First-principles data

ZrMnAu₂ (F-43m) by DFT (r2SCAN) -> calculated density 12.72 g/cm³, energy relative to the most stable decomposition products 205 meV atom⁻¹, E_coh 4.27 eV/atom, DOS at EF 0.12 per eV per atom
CaCePaO₅F (Cm) by DFT (r2SCAN) -> calculated density 7.08 g/cm³, energy relative to the most stable decomposition products 38 meV atom⁻¹, E_coh 6.91 eV/atom
Mn₅AgGe₄ (P31m) by DFT (r2SCAN) -> enthalpy of formation -0.09 eV/atom
Ti₃CrCo₆Si₂ (P3m1) by DFT (r2SCAN) -> elastic shear modulus 88 GPa, E 228 GPa